Calculated properties

1. mercury zinc sulfide Hg₃Zn₅S₈ [Pm], +3% strain along [010], no Poisson relaxation: PET-OMAD-S (machine-learned potential) strain energy 5.704 meV atom⁻¹, σ (uniaxial, tension positive) 2.805 GPa
2. Ga₃Al₅N₃As₅ [Cm], +0.5% (100) biaxial strain: PET-OMat-S (machine-learned potential) strain energy 0.413 meV atom⁻¹, ⟨σ∥⟩ (tension positive) 0.683 GPa
3. GaAl2F9 [P4/mmm], -1% uniaxial strain along [110]: DFT-PBEsol strain energy 0.668 meV atom⁻¹, σ (uniaxial, tension positive) -1.361 GPa
4. zinc-blende SiGe [F-43m], -0.5% biaxial strain in the (001) plane: MACE-MPA-0 (machine-learned potential) strain energy 0.400 meV atom⁻¹, ⟨σ∥⟩ (tension positive) -0.594 GPa
5. LaSO [Cmce], +1.5% strain along [100], no Poisson relaxation: DFT-PBEsol strain energy 1.868 meV atom⁻¹, σ (uniaxial, tension positive) 2.103 GPa
6. La₃Al₃N₂O₆ [Cm], uniaxial [001] strain of +1.2%: PET-OMat-S (machine-learned potential) strain energy 1.106 meV atom⁻¹, σ (uniaxial, tension positive) 1.871 GPa
7. ZrW₂Mo intermetallic [P2/m], sheared by +4.5% between the [001] and [010] axes: PET-OMat-S (machine-learned potential) strain energy 7.212 meV atom⁻¹, shear stress τ 3.045 GPa
8. Ti₂CN [Cmmm], sheared by +3% between the [100] and [010] axes: GFN1-xTB (tight binding) strain energy 3.137 meV atom⁻¹, shear stress τ 3.499 GPa